{"compound": "CdO6Sn2Zn", "space_group": "R3", "method": "r²SCAN", "formation energy [eV/atom]": -1.7}
{"compound": "(001) Ga6Mn5 surface", "space_group": "Immm", "system": "5.9 Å thick layer", "method": "PBEsol", "remark": "doubtful", "spin polarisation near the Fermi level [%]": -13.60}
{"compound": "(100) CuTi5 surface", "space_group": "Cmmm", "system": "4.0 Å thick layer", "method": "SevenNet-0 (machine-learned potential)", "surface energy [J/m2]": 1.6}
{"compound": "Fe3Pt5", "space_group": "C2/c", "method": "r²SCAN", "density of states within about 0.4 eV of the Fermi level [states/eV per atom]": 0.571, "spin polarisation near the Fermi level [%]": -45.88, "largest spin moment on one atom [μB]": 3.410}